First-principles data

## In2O3 (Ia-3) with Cl on 1.04% of the O sites (4.8×10²⁰ cm⁻³), periodic array of neutral dopants, at the undoped r2SCAN lattice, no spin-orbit coupling
LAK on r2SCAN geometries results
remark: the same calculation in HSE06 missed its lab check
computed shift in band-gap energy when the undoped host is given as many electrons, balanced by a uniform positive background charge: -0.002 eV
shift of the absorption edge to higher energy in the dopant-free host with the same number of extra electrons in jellium: 0.820 eV
electron optical mass in the jellium-doped pure host at equal carrier density: 0.334 m_e
unscreened plasma frequency of the undoped host with the same number of electrons in a jellium background: 1.40 eV